Calculations on CsCrH2F6 (C2/c, No. 15) with r2SCAN+U+rVV10 yield a formation energy of -2.52 eV per atom.

With r2SCAN meta-GGA, we obtain for RuPd3Pt4 (I4/mmm, No. 139) a formation energy of 0.00 eV per atom.

With r2SCAN meta-GGA, we obtain for ordered Ba1.5Ca0.5TiO4 (P-3m1, No. 164) a formation energy of -3.31 eV per atom.

Calculations on PuWN3 (Ama2, No. 40) with r2SCAN meta-GGA yield a formation energy of -1.08 eV per atom.

Calculations on K3Na3VBr8 (R-3m, No. 166) with r2SCAN+U+rVV10 yield a formation energy of -1.73 eV per atom.

With r2SCAN+U+rVV10, we obtain for K2MnSnI6 (R-3) a formation energy of -1.04 eV per atom.

Calculations on Zr4GeSb (P4/mcc) with r2SCAN meta-GGA yield a formation energy of -0.71 eV per atom.

With r2SCAN meta-GGA, we obtain for Sr4GdBiO8 (P2/m, No. 10) a formation energy of -2.68 eV per atom.

With r2SCAN+rVV10, we obtain for C18H18N6O12 (P-1) a formation energy of -0.27 eV per atom.

Calculations on FrK2Ag3Sb2 (R-3m, No. 166) with r2SCAN+rVV10 yield a formation energy of -0.41 eV per atom.

With r2SCAN meta-GGA, we obtain for Sr2MgAg3 (Fmmm, No. 69) a formation energy of -0.20 eV per atom.

With r2SCAN meta-GGA, we obtain for Na3DyBi2S6 (C2/m, No. 12) a formation energy of -1.30 eV per atom.